Computed values

When Ti4C3N (R-3m) is calculated with GGA-PBE, the ΔHf is -1.22 eV atom⁻¹.
We ran r²SCAN on LiInW2O8 (P2) (remark: doubtful: it includes the strain energy of another functional's geometry) and found that its ΔHf is -2.29 eV atom⁻¹.